Q: What does DFT (PBEsol) give for the F_O defect (site 3 of 4) in ordered Hf0.5Zr0.5O2 [P2_1/m, No. 11] (doped with 12.5% fluorine)?
A: The net spin magnetic moment per cell is 1 Bohr magnetons and the largest atomic spin magnetic moment is 0.288 Bohr magnetons.

Task: estimate the rSCAN result for the (010) surface of TiTaSi4 [P21/m] (3.6 Å film).
Answer: DOS near EF (about ±0.2 eV) 0.493 states/eV per atom

Task: estimate the DFT (r2SCAN) result for the (110) surface of InSb (11.7 Å slab).
Answer: valence band maximum below the vacuum level 4.8 eV
As measured, it has an ionisation energy of 4.77 eV (single crystal, (110) face, 300 K, p-type, 5e14 cm-3, photoelectric emission).

Q: What does DFT (PBEsol) give for the (010) surface of AgSc2NaO4 [C2/m, No. 12] (8.0 Å slab)?
A: The mean NN distance is 2.056 Å, the slab thickness d between the centres of the outermost atoms is 6.536 Å and the min. internuclear distance is 1.936 Å.

Task: estimate the LAK result for a 2D slab of InAl5Te3Se3 (remark: doubtful: it includes the strain energy of another functional's geometry).
Answer: mixing energy relative to isostructural In2TeSe and Al2TeSe sheets 9.059 meV per atom

Q: What does PBE+D3(BJ) give for a 2D slab of Bi3SbTe6 [Cm, No. 8] (layer number N = 1)?
A: The energy of cleavage is 0.5 J m⁻².

Q: What does MACE-MPA-0 (machine-learned potential) give for the (0001) surface of α-quartz SiO2 [P3_121, No. 152] (7.3 Å slab)?
A: The surface energy γ is 2.2 J m⁻².
Measurements on SiO2 (quartz, P3121) find a mean surface energy of 0.78 J/m² (powder).

Task: estimate the PET-OMat-S (machine-learned potential) result for NiTiSi2 [P4/mmm, No. 123].
Answer: enthalpy of formation -0.5 eV atom⁻¹

Task: estimate the MACE-MPA-0+D3(BJ) (machine-learned potential) result for a sheet of Sb2SeTe2 [R3m] (1 layer).
Answer: energy of cleavage 0.5 J m⁻²

Q: What does PBE+D3(BJ) give for the neutral Va_Mg defect in Sn2MgO4 [Imma, No. 74] (supercell of 28 atoms)?
A: The calculated max. energy gap near EF is 0.940 eV and the calculated E_gap (HOMO-LUMO) is 0.000 eV.

Q: What does DFT (PBEsol) give for HfZrS2Se2 [C2]?
A: The mean Se–neighbor distance (2 nearest neighbors) is 2.517 Å.

Task: estimate the DFT (r2SCAN) result for wurtzite MgTe [P63mc] (remark: doubtful: it includes the strain energy of another functional's geometry).
Answer: enthalpy of formation -1.1 eV atom⁻¹
As measured, it has a formation enthalpy of -208 kJ/mol (wurtzite (B4), 298 K).

Q: What does PBEsol+D3(BJ) give for a 2D slab of ordered Sb2Te0.5S2.5 (remark: doubtful: it includes the strain energy of another functional's geometry)?
A: The mixing energy relative to isostructural Sb2Te3 and Sb2S3 sheets is 23.03 meV per atom.

Task: estimate the PET-OMAD-S (machine-learned potential) result for the Cl_Se defect in ordered ZnTe0.5Se0.5 [P-4m2, No. 115] (1 out of 8).
Answer: energy of substitution 0.3 eV

Q: What does DFT (r2SCAN) give for the (001) surface of rutile IrO2 (7.9 Å slab) (remark: doubtful: it includes the strain energy of another functional's geometry)?
A: The surface energy γ is 2.9 J m⁻².

Q: What does DFT (PBE) give for HfTiCN [P4/mmm, No. 123]?
A: The lowest optical phonon frequency at Γ (imaginary shown as negative) is 218.9 cm⁻¹.